Formula; Space group; Theory; Energy relative to the composition-weighted average of LiAuBr2 and NaAuBr2 in their R-3m forms [meV/atom]
Na3LiAu4Br8; R-3m, No. 166; r2SCAN; 4.829